Simulation summary

1. Cd3SeTe2 [P3m1]: PET-OMat-S+D3(BJ) (machine-learned potential) volume per atom 33 Å3/atom